Simulation summary

formula	space group	functional	remark	average volume per atom [A^3/atom]
Ga5Fe2Ba	Immm, no. 71	DFT (r2SCAN)	-	19.1
MnCaO2	P4/mmm, no. 123	DFT (PBEsol)	not the ground state	11.6